Calculated properties

With r2SCAN, we obtain for gamma-Si₃N₄ in No. 227 (+1.8% shear strain between [001] and [110]) an energy relative to the unstrained cell of 2.998 meV/atom and a shear stress of 6.468 GPa. Calculations on B₂NAs in No. 115 (+1.6% uniaxial strain along [001], other dimensions held) with GFN1-xTB (tight binding) yield an energy relative to the unstrained cell of 3.046 meV/atom and a uniaxial stress, positive in tension of 6.332 GPa. Calculations on β-ZnMoO₄ (+3% uniaxial strain along [001]) with r2SCAN yield an energy relative to the unstrained cell of 5.903 meV/atom and a uniaxial stress, positive in tension of 5.796 GPa. Calculations on half-Heusler NbIrSn (-0.8% biaxial strain in the (001) plane) with r2SCAN yield an energy relative to the unstrained cell of 2.412 meV/atom and a mean in-plane stress, positive in tension of -2.329 GPa. With LAK, we obtain for CaSn2 in P-3m1 (+1.5% uniaxial strain along [11-20]) an energy relative to the unstrained cell of 0.482 meV/atom and a uniaxial stress, positive in tension of 0.342 GPa. With MACE-MPA-0 (machine-learned potential), we obtain for Ti₂Pt₂NiCuAl₂ in No. 115 (-2% uniaxial strain along [001]) an energy relative to the unstrained cell of 0.452 meV/atom and a uniaxial stress, positive in tension of -0.592 GPa. Calculations on the palladium platinum tin sulfide PdPtSn₂S₈ in No. 2 (+2.4% biaxial strain in the (100) plane) with r²SCAN+D3(BJ) yield an energy relative to the unstrained cell of 13.34 meV/atom and a mean in-plane stress, positive in tension of 4.180 GPa. With LDA, we obtain for the magnesium zinc sulfide MgZn₂S₃ in No. 156 (+1% biaxial strain in the (0001) plane) an energy relative to the unstrained cell of 1.777 meV/atom and a mean in-plane stress, positive in tension of 1.432 GPa. Calculations on cubic perovskite CsYbCl₃ (+0.8% uniaxial strain along [110]) with SG4 (remark: 4f levels left out) yield an energy relative to the unstrained cell of 0.181 meV/atom and a uniaxial stress, positive in tension of 0.278 GPa. Calculations on the Rh-Ga compound Rh₇Ga in No. 225 (+2.4% uniaxial strain along [001]) with GFN1-xTB (tight binding) yield an energy relative to the unstrained cell of 4.851 meV/atom and a uniaxial stress, positive in tension of 4.118 GPa. Calculations on Al₂NP in No. 26 (-3% biaxial strain in the (010) plane) with PET-OMat-S (machine-learned potential) yield an energy relative to the unstrained cell of 18.59 meV/atom and a mean in-plane stress, positive in tension of -6.837 GPa. Calculations on InGaBi2S2 in Cm (+2.25% shear strain between [001] and [010]) with rVV10 yield an energy relative to the unstrained cell of 0.693 meV/atom and a shear stress of 0.335 GPa. Calculations on the magnesium carbide Mg₂C₃ in No. 12 (+2.4% uniaxial strain along [001]) with r2SCAN yield an energy relative to the unstrained cell of 1.528 meV/atom and a uniaxial stress, positive in tension of 1.888 GPa. With r2SCAN, we obtain for FrYSe2 in R-3m (-0.8% uniaxial strain along [11-20]) an energy relative to the unstrained cell of 0.381 meV/atom and a uniaxial stress, positive in tension of -0.467 GPa. Calculations on ordered Mg₀.₂₅Cd₀.₇₅Te in No. 156 (+2% uniaxial strain along [1-100], other dimensions held) with MACE-MPA-0 (machine-learned potential) yield an energy relative to the unstrained cell of 2.252 meV/atom and a uniaxial stress, positive in tension of 0.995 GPa. With r2SCAN, we obtain for GaAlNP in No. 156 (+4.5% uniaxial strain along [0001], other dimensions held) an energy relative to the unstrained cell of 25.12 meV/atom and a uniaxial stress, positive in tension of 11.34 GPa. With bond-order (force field), we obtain for ordered CdSe₀.₆Te₀.₄ in No. 44 (+1.6% biaxial strain in the (010) plane) an energy relative to the unstrained cell of 3.475 meV/atom and a mean in-plane stress, positive in tension of 1.173 GPa. With rev-vdW-DF2, we obtain for MoSTe in R3m (+2% biaxial strain in the (0001) plane) an energy relative to the unstrained cell of 9.930 meV/atom and a mean in-plane stress, positive in tension of 3.729 GPa. With PBEsol, we obtain for HgSc₄As₄Se in No. 160 (-1.5% uniaxial strain along [11-20]) an energy relative to the unstrained cell of 0.423 meV/atom and a uniaxial stress, positive in tension of -0.337 GPa. With LDA, we obtain for B₃N₂P in No. 119 (+4.5% uniaxial strain along [100]) an energy relative to the unstrained cell of 25.63 meV/atom and a uniaxial stress, positive in tension of 23.56 GPa. With SevenNet-l3i5 (machine-learned potential), we obtain for BaIrSiO₆ in No. 149 (+2% uniaxial strain along [11-20]) an energy relative to the unstrained cell of 2.221 meV/atom and a uniaxial stress, positive in tension of 2.557 GPa. Calculations on Cs2ZnF5 in P4/mmm (+2% biaxial strain in the (001) plane, other dimensions held) with MS-PBEl yield an energy relative to the unstrained cell of 0.925 meV/atom and a mean in-plane stress, positive in tension of 0.561 GPa. With LDA, we obtain for YTeBr in No. 59 (+2% biaxial strain in the (001) plane) an energy relative to the unstrained cell of 6.742 meV/atom and a mean in-plane stress, positive in tension of 1.756 GPa. With PET-OMat-S (machine-learned potential), we obtain for rhombohedral KNbO3 in R3m (-0.75% uniaxial strain along [1-100]) an energy relative to the unstrained cell of -0.158 meV/atom and a uniaxial stress, positive in tension of -0.291 GPa.